Calculated properties

Task: estimate the MN15-L result for ordered SrMg0.5Zn0.5 (P4/mmm) (sheared by +1.12% between the [100] and [001] axes).
Answer: N(E) within ~0.2 eV of E_F 0.862 states/eV per atom and average Fermi velocity 3.952 10⁵ m/s

Task: estimate the r2SCAN result for Li2Be2PBi (P4mm).
Answer: electron effective mass 0.32 mₑ

Task: estimate the PBEsol result for SrMgSi (P42/mmc).
Answer: V/N 29.2 Å³/atom

Q: What does vdW-DF3-opt2 give for GaZrN2 (C2/m)?
A: The N(E) within ~0.4 eV of E_F is 0.254 states/eV per atom.